Simulation summary

Calculations on the reaction O-H* + SiMe(NMe2)3 → O-SiMe(NMe2)2* + HNMe2 (SiMe(NMe2)3 = tris(dimethylamino)(methyl)silane) on amorphous SiO2 with 4.1×10¹⁴ OH/cm² (1.45 nm² supercell, gas pressure 10 Pa) with transition-state theory on r2SCAN+rVV10 (remark: this method missed its lab check on sticking probabilities; one patch of a glass that a learned potential made; the slab has a lower form) yield a log10 of net reaction events per site per second at 150 °C, disregarding competing reactions of -0.5, a log10 of net reaction events per site per second at 250 °C, disregarding competing reactions of -1.3, a log10 of net reaction events per site per second at 350 °C, disregarding competing reactions of -1.7 and a log10 of net reaction events per site per second at 450 °C, disregarding competing reactions of -2.1.
With transition-state theory on r2SCAN+rVV10, we obtain for the reaction aniline → NHPh* + H* (by N-H scission, opening one of the surface's Si-N bonds) on (0001) face of beta-Si3N4 carrying 6.0 silicon-hydrogen bonds and 6.0 NH groups per square nanometre (1.50 nm² supercell, gas pressure 10 Pa) (remark: this method missed its lab check on sticking probabilities; the product can fall back, so it assumes a further step that takes 1 s; with estimated vibrations) a log10 of net reaction events per site per second at 150 °C, disregarding competing reactions of -26.8, a log10 of net reaction events per site per second at 250 °C, disregarding competing reactions of -24.3, a log10 of net reaction events per site per second at 350 °C, disregarding competing reactions of -22.6 and a log10 of net reaction events per site per second at 450 °C, disregarding competing reactions of -21.4.